In2GeTe (I-42d), (110) surface, 9.0 Å film / r2SCAN / surface energy γ 0.45 J/m2
LaAg2Sn2 (I4/mmm), (100) surface, 9.0 Å film / r2SCAN / surface energy γ 1.07 J/m2
SrAgGe3 (I4mm), (100) surface, 6.8 Å film / PET-OMat-S (machine-learned potential) / surface energy γ 0.52 J/m2
CoFe4Mn2 (R3m, #160), (11-20) face, 6.1 Å film / MEAM (force field) / surface energy γ 2.06 J/m2
HfMgAs2 (R3m, #160), (11-20) face, 3.8 Å film / BEEF-vdW (remark: doubtful: it includes the strain energy of another functional's geometry) / surface energy γ 0.71 J/m2
GaZr4PN2 (P-6m2, #187), (11-20) face, 8.3 Å film / PBEsol / surface energy γ 2.04 J/m2
Y2TeS (P63/mmc, #194), (11-20) face, 6.0 Å film / vdW-DF2 (remark: doubtful: it includes the strain energy of another functional's geometry) / surface energy γ 0.81 J/m2
SnSi6C (Cm, #8), (010) face, 7.3 Å film / TM (remark: doubtful: it includes the strain energy of another functional's geometry) / surface energy γ 1.09 J/m2
AgPt2Mg4 (R-3m, #166), (0001) face, 14.2 Å film / TM (remark: doubtful: it includes the strain energy of another functional's geometry) / surface energy γ 1.08 J/m2
Sn4Cu2Ni (C2/m, #12), (010) face, 10.3 Å film / r2SCAN+rVV10 / surface energy γ 1.07 J/m2
Sc2S3 (R-3c), (10-10) surface, 7.4 Å film / PET-MAD-S 1.6+D3(BJ) (machine-learned potential) / surface energy γ 0.78 J/m2
MgCa2O3 (Immm, #71), (100) face, 9.7 Å film / rigid-ion Morse (force field) / surface energy γ 1.50 J/m2
Ga2InAsSb2 (Imm2, #44), (100) face, 8.6 Å film / PET-OMat-S+D3(BJ) (machine-learned potential) / surface energy γ 0.65 J/m2
Zn3HgSe4 (P3m1, #156), (11-20) face, 10.1 Å film / PBEsol / surface energy γ 0.26 J/m2
Ti3Ir2Pt (P4/mmm), (101) surface, 11.1 Å film / SOGGA (remark: doubtful: it includes the strain energy of another functional's geometry) / surface energy γ 2.76 J/m2
La3NPSb (P21/m, #11), (010) face, 12.9 Å film / SevenNet-l3i5 (machine-learned potential) / surface energy γ 0.88 J/m2